Q: What does HSE06 give for S substituting for N in Hf3GaN2 (P63/mmc) (1 in 16)?
A: The substitution energy is 2.23 eV.

Task: estimate the vdW-DF result for Mg substituting for Ge (site 1 of 2) in Ge (P43212) (1 in 48) (remark: doubtful: it includes the strain energy of another functional's geometry).
Answer: substitution energy 0.75 eV

Q: What does PET-OMAD-S (machine-learned potential) give for a zirconium atom occupying a hafnium lattice site (site 3 of 3) in trigonal Hf<sub>5</sub>TaC<sub>4</sub>N<sub>2</sub> (No. 164) (1 of 15 replaced)?
A: The substitution energy is 0.05 eV.

Q: What does r2SCAN-L give for a cadmium atom occupying a zinc lattice site (next to 2 Ni and 7 Zn) in orthorhombic NiZn<sub>6</sub> (No. 63) (1 of 24 replaced) (remark: doubtful: it includes the strain energy of another functional's geometry)?
A: The substitution energy is 0.19 eV.

Q: What does vdW-DF2 give for a tellurium atom occupying a nitrogen lattice site in rhombohedral beta-CuCNS (1 of 13 replaced) (remark: doubtful: it includes the strain energy of another functional's geometry)?
A: The substitution energy is 3.78 eV.

Q: What does r2SCAN give for a cadmium atom occupying an indium lattice site (site 1 of 2) in monoclinic YScInN<sub>3</sub> (No. 5) (1 of 6 replaced)?
A: The substitution energy is 1.70 eV.

Task: estimate the vdW-DF2 result for a tin atom occupying a zinc lattice site (8-fold site) in tetragonal Au<sub>5</sub>AgZn<sub>4</sub> (No. 123) (1 of 16 replaced) (remark: doubtful: it includes the strain energy of another functional's geometry).
Answer: substitution energy 0.90 eV

Q: What does PBEsol give for a bromine atom occupying a selenium lattice site (6-fold site) in orthorhombic CsCuZrSe<sub>3</sub> (No. 63) (1 of 18 replaced) (remark: doubtful)?
A: The substitution energy is -0.10 eV.